Calculated properties

| crystal | space group | functional | result |
|---|---|---|---|
| rhombohedral Hf2CuZn16 | R3m, No. 160 | r²SCAN | Zn–Zn nearest-neighbor distance 2.45 Å; Cu–Zn nearest-neighbor distance 2.56 Å; Hf–Cu nearest-neighbor distance 2.93 Å; Hf–Zn nearest-neighbor distance 2.97 Å |
| monoclinic Pd3Zn10 | Cm, No. 8 | r²SCAN | Pd–Zn nearest-neighbor distance 2.54 Å; Zn–Zn nearest-neighbor distance 2.57 Å |
| trigonal LaRhPtIn | P-3m1, No. 164 | r²SCAN | Rh–In nearest-neighbor distance 2.75 Å; Pt–In nearest-neighbor distance 2.76 Å; La–Rh nearest-neighbor distance 2.99 Å |
| monoclinic Tl5USe4 | C2/m, No. 12 | r²SCAN+rVV10 | U–Se nearest-neighbor distance 2.91 Å; Tl–Se nearest-neighbor distance 3.00 Å |
| tetragonal Cu5Zn4 | I4/mmm, No. 139 | r²SCAN | Cu–Cu nearest-neighbor distance 2.57 Å; Cu–Zn nearest-neighbor distance 2.58 Å |
| Y2CuSn | P21/m | r²SCAN | Cu–Sn nearest-neighbor distance 2.75 Å; Y–Cu nearest-neighbor distance 2.97 Å |
| monoclinic Sr2RhPuO6 | P21/c, No. 14 | r²SCAN | Rh–O nearest-neighbor distance 2.04 Å; Pu–O nearest-neighbor distance 2.12 Å; Sr–O nearest-neighbor distance 2.52 Å |
| trigonal Cs2PdC2 | P-3m1, No. 164 | r²SCAN | C–C nearest-neighbor distance 1.26 Å; Pd–C nearest-neighbor distance 2.01 Å; Cs–C nearest-neighbor distance 3.32 Å |
| (C2H6OS)(CHBr3) | Cc | r²SCAN+rVV10 | C–H nearest-neighbor distance 1.09 Å; O–S nearest-neighbor distance 1.52 Å; C–Br nearest-neighbor distance 1.94 Å |
| monoclinic Na2Sn(C2O4)2 | C2/c, No. 15 | r²SCAN | C–O nearest-neighbor distance 1.24 Å; Sn–O nearest-neighbor distance 2.24 Å; Na–O nearest-neighbor distance 2.35 Å |
| Nd2Ni12As7 | P-6 | r²SCAN | Ni–As nearest-neighbor distance 2.24 Å; Nd–As nearest-neighbor distance 3.01 Å |
| orthorhombic Sc6Fe2Pt | Immm, No. 71 | r²SCAN | Fe–Fe nearest-neighbor distance 2.12 Å; Sc–Fe nearest-neighbor distance 2.61 Å; Sc–Pt nearest-neighbor distance 2.78 Å |
| tetragonal Ti2MoRu | P4/mmm, No. 123 | r²SCAN | Ti–Ru nearest-neighbor distance 2.67 Å; Ti–Mo nearest-neighbor distance 2.72 Å |
| orthorhombic ZrAg4 | Pnma, No. 62 | r²SCAN | Ag–Ag nearest-neighbor distance 2.84 Å; Zr–Ag nearest-neighbor distance 2.89 Å |
| monoclinic CsTi2(PO3F)2(PO4)F2 | P2/c, No. 13 | r²SCAN | P–O nearest-neighbor distance 1.51 Å; P–F nearest-neighbor distance 1.56 Å; Ti–F nearest-neighbor distance 1.83 Å; Cs–F nearest-neighbor distance 3.04 Å |
| CuAlSnSe4 | I-4 | r²SCAN+rVV10 | Al–Se nearest-neighbor distance 2.40 Å; Cu–Se nearest-neighbor distance 2.42 Å; Sn–Se nearest-neighbor distance 2.56 Å |
| Hf2IrAl8 | P4/mmm | r²SCAN | Ir–Al nearest-neighbor distance 2.49 Å; Al–Al nearest-neighbor distance 2.75 Å; Hf–Al nearest-neighbor distance 2.88 Å |
| Sc2Zn3Sn | Fmmm | r²SCAN | Zn–Zn nearest-neighbor distance 2.44 Å; Zn–Sn nearest-neighbor distance 2.64 Å; Sc–Zn nearest-neighbor distance 2.93 Å; Sc–Sn nearest-neighbor distance 3.04 Å |
| monoclinic CuClF4 | P2/c, No. 13 | r²SCAN+rVV10 | Cl–F nearest-neighbor distance 1.85 Å; Cu–F nearest-neighbor distance 1.89 Å |
| orthorhombic SrZnAl3 | Cmcm, No. 63 | r²SCAN | Zn–Al nearest-neighbor distance 2.57 Å; Sr–Al nearest-neighbor distance 3.28 Å |
| cubic CaLaAg2 | Fm-3m, No. 225 | r²SCAN | Ca–Ag nearest-neighbor distance 3.25 Å; La–Ag nearest-neighbor distance 3.25 Å |
| orthorhombic MnFe3P2 | Pmc21, No. 26 | r²SCAN | Fe–P nearest-neighbor distance 2.18 Å; Mn–P nearest-neighbor distance 2.47 Å |
| monoclinic Ag3Cl2F3 | Cm, No. 8 | r²SCAN | Ag–F nearest-neighbor distance 2.06 Å; Ag–Cl nearest-neighbor distance 2.40 Å |
| TiAgAl2 | P4/mmm | r²SCAN | Ag–Al nearest-neighbor distance 2.80 Å; Ti–Al nearest-neighbor distance 2.80 Å |
| rhombohedral CaSc2Au4In | R-3m, No. 166 | r²SCAN | Sc–Au nearest-neighbor distance 2.88 Å; Au–In nearest-neighbor distance 2.89 Å; Ca–Au nearest-neighbor distance 3.01 Å |
| RbKSnCl4 | I4mm | r²SCAN+rVV10 | Sn–Cl nearest-neighbor distance 2.70 Å; K–Cl nearest-neighbor distance 3.01 Å; Rb–Cl nearest-neighbor distance 3.14 Å |
| tetragonal Cs3IrBr7 | P4/mbm, No. 127 | r²SCAN+rVV10 | Ir–Br nearest-neighbor distance 2.46 Å; Cs–Br nearest-neighbor distance 3.56 Å |
| rhombohedral HgTiO3 | R-3c, No. 167 | r²SCAN | Ti–O nearest-neighbor distance 1.98 Å; Hg–O nearest-neighbor distance 2.24 Å |
| cubic Ni3MnS4 | P-43m, No. 215 | r²SCAN | Mn–S nearest-neighbor distance 2.17 Å; Ni–S nearest-neighbor distance 2.20 Å |
| monoclinic Li3Cu4FeO8 | C2/m, No. 12 | r²SCAN+U | Cu–O nearest-neighbor distance 1.89 Å; Fe–O nearest-neighbor distance 2.03 Å; Li–O nearest-neighbor distance 2.08 Å |
| monoclinic ErMoB3 | P21/m, No. 11 | r²SCAN | B–B nearest-neighbor distance 1.77 Å; Mo–B nearest-neighbor distance 2.28 Å; Er–B nearest-neighbor distance 2.61 Å |
| tetragonal SrCeS2F | P4/nmm, No. 129 | r²SCAN | Sr–F nearest-neighbor distance 2.48 Å; Ce–S nearest-neighbor distance 2.57 Å |